First-principles data

Crystal; Symmetry; System; Method; Remark; Decohesion stress at 0.15 Å opening without atomic relaxation [GPa]; Decohesion stress at 0.3 Å opening without atomic relaxation [GPa]; Decohesion stress at 0.45 Å opening without atomic relaxation [GPa]; Decohesion stress at 0.55 Å opening without atomic relaxation [GPa]; Decohesion stress at 0.6 Å opening without atomic relaxation [GPa]; Decohesion stress at 0.8 Å opening without atomic relaxation [GPa]
MoSi2; P6222; cleavage along the (10-11) plane, C40 structure, split-layer cut (one plane's atoms distributed over both sides), symmetric Si termination; DFT (r2SCAN); "r2SCAN probably overstates the clean faces' magnetism; treated as a metal, though r2SCAN gives it a small gap; this cut was chosen for its relaxed work, and a flat one may break fewer bonds"; 19.7; 30.8; 35.5; 36.2; 36.0; 32.7